{"formula": "Ba6BiSb2Br3", "sg": "C2/m", "xc": "DFT (LDA)", "remark": "doubtful: it includes the strain energy of another functional's geometry", "ΔH_mix relative to Ba2SbBr (R-3m) and Ba2BiBr (R-3m) [meV atom⁻¹]": 0.337}